{"formula": "tetragonal TlInSe2", "sg": "I4/mcm", "xc": "G0W0@r²SCAN (with r²SCAN's spin-orbit coupling added)", "calculated ΔE_g (direct minus fundamental, SOC-corrected G0W0) [eV]": 0.00}
{"formula": "KZn4Sb3O12", "sg": "R3", "xc": "G0W0@r²SCAN (with r²SCAN's spin-orbit coupling added)", "calculated ΔE_g (direct minus fundamental, SOC-corrected G0W0) [eV]": 0.21}
{"formula": "Ag2S", "sg": "Cmcm", "xc": "G0W0@r²SCAN (with r²SCAN's spin-orbit coupling added)", "calculated ΔE_g (direct minus fundamental, SOC-corrected G0W0) [eV]": 0.12}
{"formula": "Na3GeTe3", "sg": "P21/c", "xc": "G0W0@r²SCAN (with r²SCAN's spin-orbit coupling added)", "calculated ΔE_g (direct minus fundamental, SOC-corrected G0W0) [eV]": 0.00}
{"formula": "Ag2InGaTe2Se2", "sg": "C2", "xc": "G0W0@r²SCAN (with r²SCAN's spin-orbit coupling added)", "calculated ΔE_g (direct minus fundamental, SOC-corrected G0W0) [eV]": 0.00}
{"formula": "InSbS3", "sg": "Pnma", "xc": "G0W0@r²SCAN (with r²SCAN's spin-orbit coupling added)", "calculated ΔE_g (direct minus fundamental, SOC-corrected G0W0) [eV]": 0.18}
{"formula": "LiNbO3-type ZnSnO3", "sg": "R3c", "xc": "G0W0@r²SCAN (with r²SCAN's spin-orbit coupling added)", "calculated ΔE_g (direct minus fundamental, SOC-corrected G0W0) [eV]": 0.00}
{"formula": "Zn2BeO3", "sg": "Imm2", "xc": "G0W0@r²SCAN (with r²SCAN's spin-orbit coupling added)", "calculated ΔE_g (direct minus fundamental, SOC-corrected G0W0) [eV]": 0.00}
{"formula": "monoclinic MgWO4", "xc": "G0W0@r²SCAN (with r²SCAN's spin-orbit coupling added)", "calculated ΔE_g (direct minus fundamental, SOC-corrected G0W0) [eV]": 0.03}
{"formula": "hafnon (HfSiO4)", "xc": "G0W0@r²SCAN (with r²SCAN's spin-orbit coupling added)", "calculated ΔE_g (direct minus fundamental, SOC-corrected G0W0) [eV]": 0.38}
{"formula": "grumiplucite (Bi2HgS4)", "sg": "C2/m", "xc": "G0W0@r²SCAN (with r²SCAN's spin-orbit coupling added)", "calculated ΔE_g (direct minus fundamental, SOC-corrected G0W0) [eV]": 0.00}
{"formula": "HgAu2Se2", "sg": "C2/m", "xc": "G0W0@r²SCAN (with r²SCAN's spin-orbit coupling added)", "calculated ΔE_g (direct minus fundamental, SOC-corrected G0W0) [eV]": 0.05}
{"formula": "Ti2Sn3O10", "sg": "Cmm2", "xc": "G0W0@r²SCAN (with r²SCAN's spin-orbit coupling added)", "calculated ΔE_g (direct minus fundamental, SOC-corrected G0W0) [eV]": 0.00}
{"formula": "cubic PbTiO3", "sg": "Pm-3m", "xc": "G0W0@r²SCAN (with r²SCAN's spin-orbit coupling added)", "calculated ΔE_g (direct minus fundamental, SOC-corrected G0W0) [eV]": 0.02}
{"formula": "Ba4Zr3O10", "sg": "I4/mmm", "xc": "G0W0@r²SCAN (with r²SCAN's spin-orbit coupling added)", "calculated ΔE_g (direct minus fundamental, SOC-corrected G0W0) [eV]": 0.21}
{"formula": "AgZn2InS4", "sg": "I-4", "xc": "G0W0@r²SCAN (with r²SCAN's spin-orbit coupling added)", "calculated ΔE_g (direct minus fundamental, SOC-corrected G0W0) [eV]": 0.00}